ErPO4 (I41/amd)
functional: DFT (r2SCAN)
largest phonon frequency in the Brillouin zone: 1192 cm^-1
frequency of the uppermost LO branch as q → 0: 1192 cm^-1
centroid of the phonon DOS: 483 cm^-1
Debye characteristic temperature from the first moment of the phonon spectrum: 926 K
max. phononic bandgap width: 300 cm^-1
zero-point energy correction: 89.8 meV/atom

Ba$_{2}$BiSbO$_{6}$ (C2/m, #12)
functional: DFT (r2SCAN)
largest phonon frequency in the Brillouin zone: 688 cm^-1
centroid of the phonon DOS: 258 cm^-1
Debye characteristic temperature from the first moment of the phonon spectrum: 495 K
max. phononic bandgap width: 54 cm^-1
zero-point energy correction: 47.9 meV/atom
isochoric specific heat capacity (298 K): 0.303 J/g·K

SiSeS (Cmmm)
functional: r2SCAN+rVV10
largest phonon frequency in the Brillouin zone: 606 cm^-1
frequency of the uppermost LO branch as q → 0: 606 cm^-1
centroid of the phonon DOS: 263 cm^-1
Debye characteristic temperature from the first moment of the phonon spectrum: 504 K
max. phononic bandgap width: 50 cm^-1
zero-point energy correction: 48.9 meV/atom

CuZn$_{2}$MnSe$_{4}$ (I$\bar{4}$2m, #121)
functional: DFT (r2SCAN)
largest phonon frequency in the Brillouin zone: 243 cm^-1
centroid of the phonon DOS: 149 cm^-1
Debye characteristic temperature from the first moment of the phonon spectrum: 286 K
max. phononic bandgap width: 13 cm^-1
zero-point energy correction: 27.7 meV/atom
isochoric specific heat capacity (298 K): 0.336 J/g·K

AgCrSnS$_{4}$ (Imma, #74)
functional: DFT (r2SCAN)
largest phonon frequency in the Brillouin zone: 368 cm^-1
centroid of the phonon DOS: 213 cm^-1
Debye characteristic temperature from the first moment of the phonon spectrum: 408 K
max. phononic bandgap width: 0 cm^-1
zero-point energy correction: 39.6 meV/atom
isochoric specific heat capacity (298 K): 0.388 J/g·K

ScCl$_{3}$ (scandium(III) chloride) (R$\bar{3}$, #148)
functional: r2SCAN+rVV10
largest phonon frequency in the Brillouin zone: 398 cm^-1
frequency of the uppermost LO branch as q → 0: 397 cm^-1
centroid of the phonon DOS: 191 cm^-1
Debye characteristic temperature from the first moment of the phonon spectrum: 367 K
max. phononic bandgap width: 17 cm^-1
zero-point energy correction: 35.6 meV/atom

Mg2ScMoO6 (P1)
functional: r2SCAN+U
largest phonon frequency in the Brillouin zone: 817 cm^-1
frequency of the uppermost LO branch as q → 0: 817 cm^-1
centroid of the phonon DOS: 380 cm^-1
Debye characteristic temperature from the first moment of the phonon spectrum: 729 K
max. phononic bandgap width: 54 cm^-1
zero-point energy correction: 70.7 meV/atom

CrMoSiO$_{6}$ (P4$_{2}$nm, #102)
functional: r2SCAN+U
largest phonon frequency in the Brillouin zone: 857 cm^-1
centroid of the phonon DOS: 466 cm^-1
Debye characteristic temperature from the first moment of the phonon spectrum: 894 K
max. phononic bandgap width: 0 cm^-1
zero-point energy correction: 86.6 meV/atom
isochoric specific heat capacity (298 K): 0.547 J/g·K

La$_{3}$InO$_{6}$ (Cmc2$_{1}$, #36)
functional: DFT (r2SCAN)
largest phonon frequency in the Brillouin zone: 610 cm^-1
frequency of the uppermost LO branch as q → 0: 610 cm^-1
centroid of the phonon DOS: 271 cm^-1
Debye characteristic temperature from the first moment of the phonon spectrum: 520 K
max. phononic bandgap width: 43 cm^-1
zero-point energy correction: 50.4 meV/atom

Ba$_{3}$Ta$_{2}$O$_{7}$ (I4/mmm, #139)
functional: DFT (r2SCAN)
remark: may be too low, without LO-TO splitting
largest phonon frequency in the Brillouin zone: 697 cm^-1

CaZnOSe (P6$_{3}$mc, #186)
functional: DFT (r2SCAN)
largest phonon frequency in the Brillouin zone: 606 cm^-1
centroid of the phonon DOS: 220 cm^-1
Debye characteristic temperature from the first moment of the phonon spectrum: 422 K
max. phononic bandgap width: 92 cm^-1
zero-point energy correction: 40.9 meV/atom
isochoric specific heat capacity (298 K): 0.444 J/g·K

BaLa$_{2}$CrO$_{5}$ (Immm, #71)
functional: r2SCAN+U
remark: has imaginary modes; may be too low, without LO-TO splitting
largest phonon frequency in the Brillouin zone: 730 cm^-1

TlTaWO$_{6}$ (Ima2, #46)
functional: DFT (r2SCAN)
largest phonon frequency in the Brillouin zone: 982 cm^-1
frequency of the uppermost LO branch as q → 0: 982 cm^-1
centroid of the phonon DOS: 344 cm^-1
Debye characteristic temperature from the first moment of the phonon spectrum: 660 K
max. phononic bandgap width: 0 cm^-1
zero-point energy correction: 64.0 meV/atom

CrIrF6 (R-3)
functional: r2SCAN+U
largest phonon frequency in the Brillouin zone: 651 cm^-1
frequency of the uppermost LO branch as q → 0: 622 cm^-1
centroid of the phonon DOS: 329 cm^-1
Debye characteristic temperature from the first moment of the phonon spectrum: 632 K
max. phononic bandgap width: 55 cm^-1
zero-point energy correction: 61.2 meV/atom

ZnSc$_{2}$GeO$_{6}$ (R3, #146)
functional: DFT (r2SCAN)
largest phonon frequency in the Brillouin zone: 725 cm^-1
frequency of the uppermost LO branch as q → 0: 725 cm^-1
centroid of the phonon DOS: 371 cm^-1
Debye characteristic temperature from the first moment of the phonon spectrum: 712 K
max. phononic bandgap width: 12 cm^-1
zero-point energy correction: 69.1 meV/atom

BaZn$_{2}$(PO$_{4}$)$_{2}$ (P2$_{1}$/c, #14)
functional: DFT (r2SCAN)
largest phonon frequency in the Brillouin zone: 1151 cm^-1
frequency of the uppermost LO branch as q → 0: 1151 cm^-1
centroid of the phonon DOS: 445 cm^-1
Debye characteristic temperature from the first moment of the phonon spectrum: 853 K
max. phononic bandgap width: 301 cm^-1
zero-point energy correction: 82.7 meV/atom